DFT results

tetragonal Ti$_2$Cd (space group I4/mmm) | r2SCAN | calculated density 6.344 g cm⁻³ | ⟨d$_{NN}$⟩ 2.821 Å | cell length a 2.840 Å | length of lattice vector c 13.51 Å | average Cd-site bond length (12 nearest neighbors) 3.029 Å [experiment: a = 2.865, c = 13.42 Å (MoSi2 type)]
hexagonal LiAuTe (space group P6$_3$mc) | PBEsol | calculated density 8.472 g cm⁻³ | ⟨d$_{NN}$⟩ 2.752 Å | cell length a 4.495 Å | length of lattice vector c 7.426 Å | average Li-site bond length (12 nearest neighbors) 3.221 Å
Cd2InN (space group R-3m) | r2SCAN | calculated density 7.816 g cm⁻³ | ⟨d$_{NN}$⟩ 2.538 Å | cell length a 3.431 Å | length of lattice vector c 22.11 Å | average Cd-site bond length (3 nearest neighbors) 2.333 Å
tetragonal NaAlTe$_2$ (space group I-42d) | HSE06 | calculated density 3.723 g cm⁻³ | ⟨d$_{NN}$⟩ 2.742 Å | cell length a 7.095 Å | length of lattice vector c 10.82 Å | average Na-site bond length (4 nearest neighbors) 3.117 Å
La2NiSn (space group R3m) | r2SCAN | calculated density 7.432 g cm⁻³ | ⟨d$_{NN}$⟩ 2.890 Å | cell length a 4.570 Å | length of lattice vector c 16.87 Å | average Ni-site bond length (3 nearest neighbors) 2.670 Å
tetragonal BaNi$_2$SbAs (space group I4mm) | PBEsol | calculated density 7.219 g cm⁻³ | ⟨d$_{NN}$⟩ 2.588 Å | cell length a 4.253 Å | length of lattice vector c 11.48 Å | average Ni-site bond length (8 nearest neighbors) 2.714 Å
orthorhombic KCd$_2$InSe$_2$S$_2$ (space group Fmm2) | r2SCAN | calculated density 4.328 g cm⁻³ | ⟨d$_{NN}$⟩ 2.585 Å | cell length a 9.067 Å | b-axis length 9.801 Å | length of lattice vector c 10.38 Å | average K-site bond length (4 nearest neighbors) 3.078 Å
tetragonal Ga2 Hf2 Mo1 V1 (space group P4̄m2) | r2SCAN | calculated density 10.49 g cm⁻³ | ⟨d$_{NN}$⟩ 2.671 Å | average distance between V and its 8 nearest neighbours 2.638 Å | average distance between Mo and its 8 nearest neighbours 2.638 Å
cubic KTaF$_6$ (space group Fm-3m) | r2SCAN | calculated density 2.943 g cm⁻³ | ⟨d$_{NN}$⟩ 1.999 Å | cell length a 9.102 Å | average K-site bond length (6 nearest neighbors) 2.644 Å
rhombohedral Ni$_3$Se$_4$O$_2$ (space group R3) | rVV10 | calculated density 5.545 g cm⁻³ | ⟨d$_{NN}$⟩ 2.087 Å | cell length a 6.284 Å | length of lattice vector c 13.76 Å | average distance between O and its 3 nearest neighbours 1.836 Å | average distance between Se and its 3 nearest neighbours 2.493 Å
Hf2PtSe6 (space group R-3) | r2SCAN+D3(BJ) | calculated density 7.805 g cm⁻³ | ⟨d$_{NN}$⟩ 2.577 Å | cell length a 6.353 Å | length of lattice vector c 18.73 Å | average Pt-site bond length (6 nearest neighbors) 2.554 Å
rhombohedral LaAgNiZn (space group R3m) | r2SCAN | calculated density 7.587 g cm⁻³ | ⟨d$_{NN}$⟩ 2.683 Å | cell length a 4.350 Å | length of lattice vector c 14.86 Å | average Ag-site bond length (10 nearest neighbors) 2.879 Å